Computed values

Calculations on the reaction RhCp(CO)2* + O* → RhCp(CO)* + CO2* on Rh(211) precovered with 7.9 O per nm² (surface cell area 1.78 nm²) with rev-vdW-DF2 (remark: the layer rearranges into a higher form than its reference, and a lower one may exist; the barrier may be too low, as DFT didn't follow the whole path) yield a TS Rh···C distance (bond cleavage) of 2.10 Å, a carbon-oxygen distance in the activated complex (bond being formed) of 1.64 Å, a rigid-slab imaginary frequency at the first-order saddle point, given as a positive number of 405 cm^-1, a net Bader charge of the adsorbate at the transition state of -0.62 e and a ΔZPE‡ (forward) of -0.01 eV.